DFT results

| crystal | system | method | remark | log₁₀ of the reaction probability per gas-surface collision at 300 °C, without blocking by the layer |
|---|---|---|---|---|
| the reaction (CH3)3CNH2* → CH3C(CH2)(CH3)NH2* + H* on Mo(110) precovered with 10.7 O per nm² | 1.12 nm² cell | harmonic transition-state theory on RPBE//rev-vdW-DF2 | the layer has a lower arrangement that the search missed; the layer rearranges into a higher form than its reference, and a lower one may exist; any barrier to entering the layer is left out; may be too fast, as any rise to the separated fragments isn't counted | -13.6 |
| H abstraction from CH3OH* forming CH2OH* and H* on Rh(211) functionalized with 1.7 acac per nm² | 1.78 nm² cell, acac: acetylacetonate | harmonic transition-state theory on rev-vdW-DF2 | this method missed its lab check on clean surfaces' barriers; the barrier may be too high, as the path starts above the reactants' lowest state; any barrier to entering the layer is left out | -0.4 |